First-principles data

Calculations on dissociative electron attachment to gas-phase CClBrI yielding CBrI⁻ + Cl with PBE0-D3(BJ)//ωB97X-D3(BJ) (remark: not checked against measurements) yield a 0 K thermochemical threshold energy of 1.06 eV. Calculations on Al(CH3CH(CH2)CH3)F* on Al/Ni-terminated NiAl(110) with rev-vdW-DF2 yield a nearest surface Ni distance from adsorbate Al of 2.45 angstrom, a shortest Al-Al bond length at the adsorbate/surface interface of 2.74 angstrom, a nearest surface Al distance from adsorbate F of 1.94 angstrom, an adsorbate Al–C bond length of 1.97 angstrom, a maximum C–C bond distance in the adsorbate of 1.54 angstrom and an adsorbate Al–F bond length of 1.82 angstrom. Calculations on brittle cleavage parallel to the (111) crystallographic plane of Au (gold) (Fm-3m, No. 225) (bulk interplanar distance at the cut d = 2.38 Å) with PBEsol on rescaled r²SCAN geometries (remark: not checked against measurements) yield a relaxed work of separation W_sep in the 1×1 surface cell (both surfaces combined) of 1.98 J/m², an unrelaxed work of separation (both surfaces combined) of 1.985 J/m² and a maximum traction under rigid separation (estimated at the r2SCAN peak-traction opening) of 15.5 GPa. With r2SCAN, we obtain for a substitutional F impurity at the O site in ZnO (zinc monoxide) (in the q = +1 charge state) a shortest F–Zn distance around F (×3) of 2.17 angstrom, a k_stretch(F–Zn) for the 3 nearest Zn atoms of 0.8 eV/Å², a 4th shortest F–Zn interatomic distance of 2.19 angstrom and a F–Zn stretching force constant for the 4th nearest Zn atom of 0.5 eV/Å². Calculations on a surface Ni atom (bonded to H and 5 Si, and to Ge of the adsorbate; 0.2 Å above the adsorbate-free surface's top heavy atom) beside reacted GeH4 (split into GeH3 (on Ni and Si) and H (on Si)) on clean NiSi(010) (Pnma setting, b the shortest axis) (surface concentration Γ = 0.89 nm⁻²) with r²SCAN+rVV10 (remark: the thin slab distorts; the surface is metastable, as it has a lower form; other products may be lower) yield an internuclear distance of the nickel-hydrogen bond of 1.60 angstrom, a min. Ni-Si bond distance of 2.31 angstrom, a longest Ni–Si bond of 2.65 angstrom and a length of the Ni-Ge bond to the adsorbed species of 2.41 angstrom. With r2SCAN, we obtain for an O atom (bonded to 3 In and 1 Ga; to 3 In without the defect; 3.57 Å from the defect) at interstitial H (charge -1; as a hydroxyl; nearest metals Zn at 2.5 Å, In at 2.9 Å, Ga at 3.3 Å, Ga at 3.4 Å and Zn at 3.6 Å) in low-density non-crystalline InGaZnO4 (mass density 4.75 g/cm³) (remark: such values missed their lab check; a learned potential made the glass; it may ionize in a larger cell; metals trap two of the electrons, and in HSE06 such forms are almost never as stable as charge +1) a ¹⁷O NMR quadrupolar coupling parameter C_Q of 5.09 MHz and an electric field gradient asymmetry parameter of 0.58. Calculations on a C atom (in C6H5CoO; bonded to H, 2 C and Co; one of 5 alike) of the adsorbed product of the step CoCp(CO)2 → Co(C5H5)(CO)* + CO* on clean Rh(111) (surface concentration Γ = 1.01 nm⁻²) with RPBE ΔSCF on r²SCAN+rVV10 geometries (remark: not checked against measurements; the product may have lower forms; a charge-transfer final state, so the main line may lie higher) yield a core-level C 1s binding-energy shift (relative to C bonded to H, 2 C and Co in gaseous CoCp(CO)2, after adding the adsorbate-free surface's work function) of -1.44 eV. With ωB97M-V//ωB97X-D3(BJ), we obtain for the gas-phase dissociation GeF4(py)⁺ (in loosely held pieces) → GeF4 + pyridine⁺ (py: pyridine) (remark: not checked against measurements) an E_diss at 0 K of 0.15 eV.